Compound  Symmetry  Method  Energy relative to the most stable decomposition products [meV atom⁻¹]
orthorhombic LiGeBr₃  Pnma  r2SCAN+rVV10  3